First-principles data

[optB86b-vdW] PdFeOTe (Pmmn), moments alternating up-down-up-down: density of states within about 0.4 eV of the Fermi level = 0.961 states/eV per atom, largest spin moment on one atom = 2.745 μB, energy relative to the parallel start = 126.2 meV per Fe atom
[PBEsol] PbZnSeTe (P3m1): hole mass (harmonic mean over directions) = 0.340 m_e
[PBEsol] NaMg₂AlSeS₃ (Cm), biaxially strained by -1% in the (010) plane (remark: doubtful): hole mass (harmonic mean over directions) = 1.567 m_e
[PBEsol] CaScIn₆ (P4/mmm): density of states within about 0.2 eV of the Fermi level = 0.533 states/eV per atom
[PBEsol] Hf₃Ta₂Co₂ (C2/m): volume = 17.0 Å³ per atom
[PET-MAD-S 1.6 (machine-learned potential)] Ru₆Al₅Pb (Cmmm) (remark: without LO-TO splitting): top optical phonon = 342 cm⁻¹
[PBEsol+D3(BJ)] UIr₂ (Fd3̄m): density of states within about 0.2 eV of the Fermi level = 1.559 states/eV per atom, spin polarisation near the Fermi level = 35.72 %, shear modulus (Hill average) = 115.5 GPa, Young's modulus (Hill average) = 304.5 GPa, elastic constant C11 = 401.1 GPa, elastic constant C12 = 218.2 GPa
[G0W0+BSE] seifertite (silicon dioxide) (Pbcn): refractive index at 589 nm with excitons = 1.782 [measured: SiO2 (quartz): refractive index 1.544 (white light)]
[AM05] NbAuGa (P6₃/mmc): density of states within about 0.2 eV of the Fermi level = 0.623 states/eV per atom
[vdW-DF3-opt2] half-Heusler HfPtPb: hole mass (harmonic mean over directions) = 0.236 m_e, shear modulus (Hill average) = 55.24 GPa, Young's modulus (Hill average) = 145.8 GPa, elastic constant C11 = 197.2 GPa, elastic constant C12 = 103.0 GPa
[SevenNet-0 (machine-learned potential)] InP3N4 (Cm) (remark: doubtful: it relaxed to a cell whose proportions differ from the given one's by over 8%): bulk modulus = 72 GPa
[PBEsol] MgZnHg₂Te₄ (I4̄2m): volume = 32.5 Å³ per atom
[SevenNet-0 (machine-learned potential)] Fe2Ni3Cu (P4/mmm): shear modulus (Hill average) = 39.15 GPa, Young's modulus (Hill average) = 107.8 GPa, elastic constant C11 = 199.5 GPa, elastic constant C12 = 87.73 GPa, elastic constant C13 = 134.1 GPa, elastic constant C33 = 212.9 GPa
[HSE06] CdZr3C2 (P63/mmc): density of states within about 0.4 eV of the Fermi level = 0.327 states/eV per atom
[PBEsol] LaNiO2 (P4/mmm), +1.6% uniaxial strain along [001] (remark: doubtful): volume = 12.8 Å³ per atom
[PBEsol+DMFT] TiRhCu₂ (I4/mmm): computed band gap = 0.00 eV
[rev-vdW-DF2] Ga₃SbSe₂Te₄ (Pm): volume = 28.2 Å³ per atom
[mBEEF] Mg₄Ga₂N (I4₁/amd): density of states within about 0.4 eV of the Fermi level = 0.154 states/eV per atom
[PET-OMat-S (machine-learned potential)] ScNi₂InN (P4/mmm): volume = 13.8 Å³ per atom
[r2SCAN] C₂H₄FNO (P1̄): computed smallest direct gap = 5.304 eV
[SevenNet-l3i5+D3(BJ) (machine-learned potential)] LiO₂Br (P4₂/ncm), lattice fixed to that of LiO₂Cl: bulk modulus = 46 GPa
[BLYP] Pt₅Cu (P6̄m2): density of states within about 0.2 eV of the Fermi level = 1.302 states/eV per atom
[TM] TaNbIr6 (P-6m2), +1.5% biaxial strain in the (0001) plane: density of states within about 0.2 eV of the Fermi level = 0.361 states/eV per atom, energy relative to the unstrained cell = 14.83 meV/atom, mean in-plane stress, positive in tension = 10.41 GPa
[GFN1-xTB (tight binding)] In7P5As2 (I-4m2): lowest optical phonon at the zone centre (negative if imaginary) = 28.42 cm⁻¹